DFT results

Task: estimate the r²SCAN result for AuSb(PO4)2 (C2/m).
Answer: 3p-projected electron count per P site in the occupied bands 1.0, centre of gravity of the occupied P 3p states with respect to the top of the valence band -6.91 eV, 2p-projected electron count per O site in the occupied bands 4.9 and centre of gravity of the occupied O 2p states with respect to the top of the valence band -4.61 eV

Task: estimate the r2SCAN+rVV10 result for Ca12Bi4N3Se (Im-3m).
Answer: 4p-projected electron count per Se site in the occupied bands 5.4 and occupied Se 4p band center relative to the Fermi level -5.16 eV

Q: What does r²SCAN give for Mn5B3 (I4/mcm)?
A: The 3d-projected electron count per Mn site in the occupied bands is 5.8, the occupied Mn 3d band center relative to the Fermi level is -2.44 eV, the 2p-projected electron count per B site in the occupied bands is 2.7 and the occupied B 2p band center relative to the Fermi level is -4.39 eV.

Q: What does r²SCAN give for Sr2RuTaO6 (C2/m)?
A: The 4d-projected electron count per Ru site in the occupied bands is 6.2, the occupied Ru 4d band center relative to the Fermi level is -3.04 eV, the 5d-projected electron count per Ta site in the occupied bands is 2.5, the occupied Ta 5d band center relative to the Fermi level is -6.07 eV, the 2p-projected electron count per O site in the occupied bands is 5.1 and the occupied O 2p band center relative to the Fermi level is -4.87 eV.

Task: estimate the r²SCAN result for Sr3Zn2Al4 (C2/m).
Answer: 3d-projected electron count per Zn site in the occupied bands 10, occupied Zn 3d band center relative to the Fermi level -7.16 eV, 3p-projected electron count per Al site in the occupied bands 2.9 and occupied Al 3p band center relative to the Fermi level -1.70 eV

Q: What does r²SCAN give for Ti5Nb5P6 (Amm2)?
A: The 3d-projected electron count per Ti site in the occupied bands is 3.1, the occupied Ti 3d band center relative to the Fermi level is -2.21 eV, the 4d-projected electron count per Nb site in the occupied bands is 4.4, the occupied Nb 4d band center relative to the Fermi level is -2.63 eV, the 3p-projected electron count per P site in the occupied bands is 3.6 and the occupied P 3p band center relative to the Fermi level is -4.82 eV.

Q: What does r2SCAN+rVV10 give for C18H10FeN4 (P-1)?
A: The 3d-projected electron count per Fe site in the occupied bands is 6.7, the centre of gravity of the occupied Fe 3d states with respect to the top of the valence band is -0.56 eV, the 2p-projected electron count per C site in the occupied bands is 2.7, the centre of gravity of the occupied C 2p states with respect to the top of the valence band is -5.53 eV, the 2p-projected electron count per N site in the occupied bands is 3.5 and the centre of gravity of the occupied N 2p states with respect to the top of the valence band is -4.28 eV.

Task: estimate the r²SCAN result for SrBi4Si3O13 (P63).
Answer: 2p-projected electron count per O site in the occupied bands 5.1 and centre of gravity of the occupied O 2p states with respect to the top of the valence band -2.65 eV

Q: What does r²SCAN give for La2RhIr3Si4 (P-4m2)?
A: The 5d-projected electron count per La site in the occupied bands is 2.2, the occupied La 5d band center relative to the Fermi level is -3.01 eV, the 4f-projected electron count per La site in the occupied bands is 0.2, the occupied La 4f band center relative to the Fermi level is -2.14 eV, the 4d-projected electron count per Rh site in the occupied bands is 8.3 and the occupied Rh 4d band center relative to the Fermi level is -3.14 eV.

Q: What does r2SCAN+rVV10 give for FrTl5Br6 (C2/m)?
A: The 6s-projected electron count per Tl site in the occupied bands is 2.0, the centre of gravity of the occupied Tl 6s states with respect to the top of the valence band is -3.74 eV, the 6p-projected electron count per Tl site in the occupied bands is 0.8, the 4p-projected electron count per Br site in the occupied bands is 5.4 and the centre of gravity of the occupied Br 4p states with respect to the top of the valence band is -1.72 eV.

Q: What does r2SCAN+U give for CsRb2V3F12 (P-1)?
A: The 5p-projected electron count per Cs site in the occupied bands is 5.9, the centre of gravity of the occupied Cs 5p states with respect to the top of the valence band is -6.98 eV, the 4p-projected electron count per Rb site in the occupied bands is 6.0, the centre of gravity of the occupied Rb 4p states with respect to the top of the valence band is -10.14 eV, the 3d-projected electron count per V site in the occupied bands is 2.9 and the centre of gravity of the occupied V 3d states with respect to the top of the valence band is -2.47 eV.

Task: estimate the r²SCAN result for Ti5CrFe4 (P4/mmm).
Answer: 3d-projected electron count per Ti site in the occupied bands 2.9, occupied Ti 3d band center relative to the Fermi level -2.13 eV, 3d-projected electron count per Cr site in the occupied bands 5.2, occupied Cr 3d band center relative to the Fermi level -1.59 eV, 3d-projected electron count per Fe site in the occupied bands 7.0 and occupied Fe 3d band center relative to the Fermi level -1.89 eV

Q: What does r²SCAN give for PdSnP (P21/c)?
A: The 3p-projected electron count per P site in the occupied bands is 3.6 and the occupied P 3p band center relative to the Fermi level is -3.55 eV.

Q: What does r2SCAN+rVV10 give for Tl3Sc3HfTe8 (R-3m)?
A: The 6s-projected electron count per Tl site in the occupied bands is 1.9, the centre of gravity of the occupied Tl 6s states with respect to the top of the valence band is -5.59 eV, the 6p-projected electron count per Tl site in the occupied bands is 1.1, the 3d-projected electron count per Sc site in the occupied bands is 1.7, the centre of gravity of the occupied Sc 3d states with respect to the top of the valence band is -2.79 eV and the 5d-projected electron count per Hf site in the occupied bands is 2.7.

Task: estimate the r²SCAN result for KSrYWO6 (F-43m).
Answer: 3p-projected electron count per K site in the occupied bands 6.0, centre of gravity of the occupied K 3p states with respect to the top of the valence band -11.53 eV, 4d-projected electron count per Y site in the occupied bands 1.3, centre of gravity of the occupied Y 4d states with respect to the top of the valence band -2.67 eV, 5d-projected electron count per W site in the occupied bands 3.0 and centre of gravity of the occupied W 5d states with respect to the top of the valence band -4.13 eV

Q: What does r²SCAN give for CaZn2Sn2 (C2/m)?
A: The 3d-projected electron count per Zn site in the occupied bands is 10, the occupied Zn 3d band center relative to the Fermi level is -8.01 eV, the 5s-projected electron count per Sn site in the occupied bands is 1.7, the occupied Sn 5s band center relative to the Fermi level is -7.89 eV, the 5p-projected electron count per Sn site in the occupied bands is 3.7 and the occupied Sn 5p band center relative to the Fermi level is -3.04 eV.

Q: What does r2SCAN+U give for CuCoTeO6 (Pc)?
A: The 5p-projected electron count per Te site in the occupied bands is 1.2, the centre of gravity of the occupied Te 5p states with respect to the top of the valence band is -5.93 eV, the 2p-projected electron count per O site in the occupied bands is 5.0 and the centre of gravity of the occupied O 2p states with respect to the top of the valence band is -3.14 eV.

Task: estimate the r2SCAN+rVV10 result for Eu3Si2As4 (P21/c).
Answer: 4p-projected electron count per As site in the occupied bands 3.7 and occupied As 4p band center relative to the Fermi level -3.08 eV

Q: What does r²SCAN give for Li4TiOsO6 (C2)?
A: The 3d-projected electron count per Ti site in the occupied bands is 2.1, the centre of gravity of the occupied Ti 3d states with respect to the top of the valence band is -4.52 eV, the 5d-projected electron count per Os site in the occupied bands is 5.6, the centre of gravity of the occupied Os 5d states with respect to the top of the valence band is -4.02 eV, the 2p-projected electron count per O site in the occupied bands is 5.1 and the centre of gravity of the occupied O 2p states with respect to the top of the valence band is -4.24 eV.

Task: estimate the r²SCAN result for K3TlAc2O6 (C2/m).
Answer: 6d-projected electron count per Ac site in the occupied bands 1.1, centre of gravity of the occupied Ac 6d states with respect to the top of the valence band -1.65 eV, 5f-projected electron count per Ac site in the occupied bands 0.5, centre of gravity of the occupied Ac 5f states with respect to the top of the valence band -1.24 eV, 2p-projected electron count per O site in the occupied bands 4.9 and centre of gravity of the occupied O 2p states with respect to the top of the valence band -1.04 eV

Q: What does r²SCAN give for Co5Ni2Ga (Amm2)?
A: The 3d-projected electron count per Co site in the occupied bands is 7.7, the occupied Co 3d band center relative to the Fermi level is -2.78 eV, the 3d-projected electron count per Ni site in the occupied bands is 8.9, the occupied Ni 3d band center relative to the Fermi level is -2.18 eV, the 4s-projected electron count per Ga site in the occupied bands is 1.3 and the occupied Ga 4s band center relative to the Fermi level is -8.03 eV.

Q: What does r²SCAN give for Ca3Ni3Ga8 (Immm)?
A: The 3d-projected electron count per Ni site in the occupied bands is 8.9, the occupied Ni 3d band center relative to the Fermi level is -1.75 eV, the 4s-projected electron count per Ga site in the occupied bands is 1.2, the occupied Ga 4s band center relative to the Fermi level is -6.61 eV, the 4p-projected electron count per Ga site in the occupied bands is 2.4 and the occupied Ga 4p band center relative to the Fermi level is -3.14 eV.

Q: What does r²SCAN give for AgIn12Ga6 (R-3)?
A: The 4s-projected electron count per Ga site in the occupied bands is 1.2, the occupied Ga 4s band center relative to the Fermi level is -5.73 eV, the 4p-projected electron count per Ga site in the occupied bands is 1.9 and the occupied Ga 4p band center relative to the Fermi level is -3.55 eV.

Task: estimate the r²SCAN result for Sc3Ga3Al2 (Cmcm).
Answer: 3p-projected electron count per Al site in the occupied bands 2.3 and occupied Al 3p band center relative to the Fermi level -3.53 eV